Relaxed structures from a DFT study of the reaction SiH2I2* → SiH2I* + I* on Si-terminated tetragonal MoSi2(112) precovered with 4.0 N(CH3)2 per nm²

They can include metastable forms and reference structures, such as a clean host or a free molecule. Learned potentials proposed many of the starting structures, and made any amorphous part.

A slab (C10H30Mo24N5Si60), relaxed in rev-vdW-DF2 with the first 48 atoms held:
129
Lattice="12.8556 0 0 -3.222 9.6417 0 0 0 27.5" pbc="T T F"
Si 3.178 3.18 6
Si 9.606 3.18 6
Si -0.039 6.394 6
Si 6.389 6.394 6
Si 3.172 9.608 6
Si 9.6 9.608 6
Si 5.609 2.397 6.673
Si 12.036 2.397 6.673
Si 2.392 5.611 6.673
Si 8.82 5.611 6.673
Si -0.825 8.825 6.673
Si 5.603 8.825 6.673
Mo 1.581 1.583 7.321
Mo 8.009 1.583 7.321
Mo 4.793 4.797 7.321
Mo 11.22 4.797 7.321
Mo 1.576 8.011 7.321
Mo 8.004 8.011 7.321
Si 3.982 0.769 7.968
Si 10.41 0.769 7.968
Si 0.765 3.983 7.968
Si 7.193 3.983 7.968
Si 3.977 7.197 7.968
Si 10.404 7.197 7.968
Si 3.196 3.199 8.641
Si 9.624 3.199 8.641
Si -0.02 6.413 8.641
Si 6.407 6.413 8.641
Si 3.191 9.627 8.641
Si 9.619 9.627 8.641
Mo 5.597 2.385 9.289
Mo 12.024 2.385 9.289
Mo 2.38 5.599 9.289
Mo 8.808 5.599 9.289
Mo -0.836 8.813 9.289
Mo 5.591 8.813 9.289
Si 1.57 1.571 9.937
Si 7.997 1.571 9.937
Si 4.781 4.785 9.937
Si 11.209 4.785 9.937
Si 1.564 7.999 9.937
Si 7.992 7.999 9.937
Si 4 0.787 10.609
Si 10.428 0.787 10.609
Si 0.784 4.001 10.609
Si 7.212 4.001 10.609
Si 3.995 7.215 10.609
Si 10.423 7.215 10.609
Mo -0.024 6.399 11.244
Mo 3.193 3.187 11.251
Mo 9.633 3.186 11.257
Mo 6.391 6.414 11.252
Mo 3.189 9.622 11.264
Mo 9.602 9.625 11.263
Si 2.384 5.636 11.841
Si 5.609 8.834 11.838
Si -0.799 2.393 11.861
Si 5.594 2.394 11.886
Si 8.81 5.609 11.86
Si -0.816 8.824 11.964
Si 8.026 1.593 12.718
Si 4.806 4.789 12.716
Si 11.236 4.797 12.739
Si 1.573 8.022 12.715
Si 8.021 7.997 12.736
Si 1.585 1.567 12.756
Mo 7.22 4.005 13.111
Mo 10.41 7.202 13.096
Mo 4.03 0.8 13.205
Mo 10.454 0.81 13.188
Mo 0.794 4.017 13.169
Mo 4.02 7.24 13.174
Si 3.234 3.14 13.802
Si 9.597 3.19 13.823
Si 6.434 6.318 13.839
Si 0.021 6.42 13.807
Si 3.211 9.602 13.814
Si -3.209 9.617 13.854
Si 2.578 5.495 14.294
Si 5.808 8.732 14.284
Si 5.937 2.295 14.511
Si -0.765 2.459 14.513
Si 9.04 5.557 14.463
Si -1.264 8.229 15.012
N 0.005 9.572 15.291
H 1.521 8.083 15.61
H 1.814 1.492 15.67
C 2.699 1.042 16.137
H 4.968 4.308 16.148
H -0.974 5.643 16.143
C 1.079 8.947 16.122
H 3.487 1.798 16.248
N 8.861 5.585 16.208
H 5.072 0.054 16.308
H 10.392 1.083 16.333
N 5.934 2.435 16.272
N 12.023 2.414 16.261
H 8.201 7.58 16.302
H 0.739 3.791 16.515
H 6.916 6.383 16.636
N -1.558 7.616 16.624
H 7.111 0.733 16.679
H 7.986 3.696 16.696
H 9.768 3.753 16.674
C 8 6.605 16.775
C 5.304 3.582 16.906
C 8.864 4.324 16.931
C 11.15 1.519 17
C -1.08 6.305 17.017
H 2.44 0.68 17.143
C 0.096 3.132 17.117
H 0.671 8.615 17.093
C 6.601 1.551 17.211
H -2.625 9.263 17.389
H 11.712 0.687 17.467
H 4.423 3.284 17.512
H -0.095 6.353 17.529
H 6.007 4.102 17.584
H 0.745 2.436 17.685
H -1.804 5.828 17.701
C -2.098 8.365 17.739
H 7.366 2.095 17.797
H 10.634 2.063 17.815
H 5.891 1.109 17.939
H -0.449 3.747 17.857
H 8.181 6.699 17.86
H 8.883 4.516 18.02
H 10.032 7.745 18.294
H -1.321 8.681 18.468
